Simulation summary

Compound; Case; Functional; Remark; Ti segregation energy relative to the film centre (negative if favourable) [eV per Ti]
slab model of the antipolar orthorhombic Pbca HfO2 (001) surface (free-standing, 6 cation layers); Miller indices referred to the 10.0 × 5.2 × 5.0 Å cell, unpassivated, 1 Ti_Hf per 52 Å² surface cell, dopants in the second cation layer; PBEsol on r2SCAN+rVV10 geometries; the same calculation in r2SCAN+rVV10 missed its lab check; -0.033
a free-standing (101) film of 6 cation layers cut from tetragonal (P42/nmc) ZrO2; indexed on a 3.6 × 3.6 × 5.2 Å cell, with 2 H2O taken up on each face, doped with 1 Ti for Zr per 45 Å² cell, dopants in the outermost cation layer; r2SCAN on r2SCAN+rVV10 geometries; the same calculation in r2SCAN+rVV10 missed its lab check; -0.449